Calculated properties

formula	symmetry	case	theory	193 nm refractive index (RI) of the film	extinction coefficient k of the film at 193 nm
MgMo2O4	#227	gap: own, wavelength: 193, period: 100, width: 30, height: 150	r²SCAN+U, with independent particles	2.72	0.49
Sr2GaNbO6	#87	gap: HSE06, wavelength: 193, period: 100, width: 30, height: 175	r²SCAN+U with the gap of HSE06, with independent particles	2.16	1.23
B2 CoAl	-	gap: HSE06, wavelength: 193, period: 100, width: 30, height: 150	r²SCAN, with independent particles	2.47	2.01
Zr4CuP	#124	gap: HSE06, wavelength: 193, period: 100, width: 30, height: 150	PBEsol, with independent particles	1.64	2.19
Cu2Ni3Se8	#12	gap: HSE06, wavelength: 193, period: 100, width: 30, height: 150	PBEsol, with independent particles	1.89	1.70
SmIrSb	#62	gap: HSE06, wavelength: 193, period: 100, width: 30, height: 150	r²SCAN+rVV10, with independent particles	2.14	2.04
LaCu2In2	#12	gap: HSE06, wavelength: 193, period: 100, width: 30, height: 150	PBEsol, with independent particles	0.92	1.99
Co24Pt5	#217	gap: HSE06, wavelength: 193, period: 100, width: 30, height: 150	PBEsol, with independent particles	1.19	1.68
spinel Sn3N4	-	gap: G0W0, wavelength: 193, period: 100, width: 30, height: 150	r²SCAN+rVV10 with the gap of G0W0@r²SCAN, with independent particles	2.87	0.98
fluorite CdF2	-	gap: G0W0, wavelength: 193, period: 100, width: 30, height: 150	r²SCAN with the gap of G0W0@r²SCAN, with independent particles	1.67	0.00
LuIrSn	#189	gap: HSE06, wavelength: 193, period: 100, width: 30, height: 150	r²SCAN, with independent particles	1.55	2.21
Cr3Si-type V3Ge	-	gap: HSE06, wavelength: 193, period: 100, width: 30, height: 150	r²SCAN, with independent particles	1.81	2.14
MnSn2O6	#60	gap: HSE06, wavelength: 193, period: 100, width: 30, height: 150	r²SCAN+U with the gap of HSE06, with independent particles	1.93	1.23
YPt4	#74	gap: HSE06, wavelength: 193, period: 100, width: 30, height: 150	PBEsol, with independent particles	1.52	2.14
Tb4IrAg	#216	gap: HSE06, wavelength: 193, period: 100, width: 30, height: 150	r²SCAN, with independent particles	1.27	1.69
BiSn4Te3	#139	gap: HSE06, wavelength: 193, period: 100, width: 30, height: 150	r²SCAN+rVV10, with independent particles	1.51	1.86